Compound & Space group & Method & Remark & Result \\
\hline
Sm3Si6N11 & P4bm & r2SCAN & signs depend on the cell's orientation & SHG coefficient d31 3.78 pm/V; SHG coefficient d33 -2.67 pm/V \\
BaMgTe2O7 & Ama2 & r2SCAN & signs depend on the cell's orientation & SHG coefficient d33 7.16 pm/V; SHG coefficient d31 -1.49 pm/V; SHG coefficient d32 -1.29 pm/V \\
Cd4BeTe5 & I-4 & r2SCAN & signs depend on the cell's orientation & SHG coefficient d14 39.9 pm/V; SHG coefficient d31 31.4 pm/V \\
MgHfIrAl & F-43m & r2SCAN & signs depend on the cell's orientation & SHG coefficient d14 -16.9 pm/V \\
Ag4ZrSe4 & I-42m & r2SCAN & signs depend on the cell's orientation & SHG coefficient d14 27.6 pm/V \\
ZrSnSi2O7 & C2 & r2SCAN & signs depend on the cell's orientation & SHG coefficient d22 6.56 pm/V; SHG coefficient d14 -1.65 pm/V; SHG coefficient d16 -1.44 pm/V; SHG coefficient d23 1.43 pm/V \\
C4H6ClLiN2 & Pca21 & r2SCAN & signs depend on the cell's orientation & SHG coefficient d32 0.65 pm/V; SHG coefficient d33 0.28 pm/V; SHG coefficient d31 0.27 pm/V \\
luzonite Ga3AlAs4 & - & r2SCAN & signs depend on the cell's orientation & SHG coefficient d14 78.0 pm/V \\
Cu2AlBSe4 & I-4 & r2SCAN & signs depend on the cell's orientation & SHG coefficient d31 -11.6 pm/V; SHG coefficient d14 -2.65 pm/V \\
Ta2Ir2GaSb & I-42d & r2SCAN & signs depend on the cell's orientation & SHG coefficient d14 -66.3 pm/V \\
SrZnB2O5 & C2 & r2SCAN & signs depend on the cell's orientation & SHG coefficient d16 1.41 pm/V; SHG coefficient d22 -1.09 pm/V; SHG coefficient d14 -1.07 pm/V; SHG coefficient d23 0.69 pm/V \\
Ca2MgP2 & Cmc21 & r2SCAN & signs depend on the cell's orientation & SHG coefficient d32 -8.10 pm/V; SHG coefficient d31 2.61 pm/V; SHG coefficient d33 -1.76 pm/V \\
Ba2MgSb2 & Cmc21 & r2SCAN & signs depend on the cell's orientation & SHG coefficient d32 -8.76 pm/V; SHG coefficient d33 4.32 pm/V; SHG coefficient d31 4.30 pm/V \\
SrCa3Hf4O12 & Pm & r2SCAN & signs depend on the cell's orientation & SHG coefficient d11 0.40 pm/V; SHG coefficient d12 -0.17 pm/V; SHG coefficient d13 -0.13 pm/V; SHG coefficient d33 0.09 pm/V; SHG coefficient d32 0.08 pm/V; SHG coefficient d31 -0.01 pm/V \\
Si2(CN2)N2 & Aea2 & r2SCAN & signs depend on the cell's orientation & SHG coefficient d32 1.02 pm/V; SHG coefficient d31 0.49 pm/V; SHG coefficient d33 -0.34 pm/V \\
Bi3SbS6 & Cmc21 & r2SCAN & signs depend on the cell's orientation & SHG coefficient d31 60.1 pm/V; SHG coefficient d33 -31.7 pm/V; SHG coefficient d32 20.9 pm/V \\
ZnTiAs2O6 & Cm & r2SCAN & signs depend on the cell's orientation & SHG coefficient d33 9.38 pm/V; SHG coefficient d12 5.84 pm/V; SHG coefficient d11 -4.65 pm/V; SHG coefficient d31 1.43 pm/V; SHG coefficient d32 -0.51 pm/V; SHG coefficient d13 -0.01 pm/V \\
CaAg2GeS4 & I222 & r2SCAN & signs depend on the cell's orientation & SHG coefficient d14 -5.97 pm/V \\
Li2CaSiO4 & I-42m & r2SCAN & signs depend on the cell's orientation & SHG coefficient d14 -0.44 pm/V \\
TlClO3 & R3m & r2SCAN & signs depend on the cell's orientation & SHG coefficient d33 3.16 pm/V; SHG coefficient d22 1.82 pm/V; SHG coefficient d31 -1.75 pm/V \\
CdZnS2 & Cm & r2SCAN & signs depend on the cell's orientation & SHG coefficient d11 13.6 pm/V; SHG coefficient d32 -10.9 pm/V; SHG coefficient d13 -8.45 pm/V; SHG coefficient d33 7.41 pm/V; SHG coefficient d31 5.76 pm/V; SHG coefficient d12 -5.23 pm/V \\
Ca4Ti4GeSi3O20 & P1 & r2SCAN & signs depend on the cell's orientation & SHG coefficient d14 0.27 pm/V; SHG coefficient d31 0.22 pm/V; SHG coefficient d13 -0.13 pm/V; SHG coefficient d33 0.12 pm/V \\
CuAlSiSe4 & I-4 & r2SCAN & signs depend on the cell's orientation & SHG coefficient d14 -17.9 pm/V; SHG coefficient d31 16.7 pm/V \\
Cu2InBSe4 & I-4 & r2SCAN & signs depend on the cell's orientation & SHG coefficient d31 -83.0 pm/V; SHG coefficient d14 -16.0 pm/V \\
Ag2TeSe2S & Cc & r2SCAN & signs depend on the cell's orientation & SHG coefficient d13 -286 pm/V; SHG coefficient d33 182 pm/V; SHG coefficient d31 98.6 pm/V; SHG coefficient d32 46.7 pm/V; SHG coefficient d11 32.5 pm/V; SHG coefficient d12 -5.74 pm/V \\
Cd5(BO3)3Cl & Cm & r2SCAN & signs depend on the cell's orientation & SHG coefficient d12 2.53 pm/V; SHG coefficient d11 -1.92 pm/V; SHG coefficient d32 1.68 pm/V; SHG coefficient d13 -1.53 pm/V; SHG coefficient d31 -1.36 pm/V; SHG coefficient d33 -0.67 pm/V \\
chalcopyrite ZnSiSb2 & - & r2SCAN & signs depend on the cell's orientation & SHG coefficient d14 209 pm/V \\
SrAs & P-62m & r2SCAN & signs depend on the cell's orientation & SHG coefficient d11 -3.98 pm/V \\
HgP2 & R3m & r2SCAN & signs depend on the cell's orientation & SHG coefficient d22 -269 pm/V; SHG coefficient d31 158 pm/V; SHG coefficient d33 -52.3 pm/V \\
La3ZnAlS7 & P63 & r2SCAN & signs depend on the cell's orientation & SHG coefficient d31 -2.78 pm/V; SHG coefficient d33 1.19 pm/V \\
Ba3As2P & P-62m & r2SCAN & signs depend on the cell's orientation & SHG coefficient d11 -2.92 pm/V \\
La2Bi4O9 & C2 & r2SCAN & signs depend on the cell's orientation & SHG coefficient d22 -12.6 pm/V; SHG coefficient d23 -2.90 pm/V; SHG coefficient d16 -2.19 pm/V; SHG coefficient d14 1.27 pm/V \\